DFT results

We ran r²SCAN on the (211) surface of MgTe in F-43m and found that its surface energy is 0.54 J/m2.
When the (110) surface of Sr2ZnGe2OS6 in P-421m is calculated with r2SCAN+rVV10, the surface energy is 0.70 J/m2.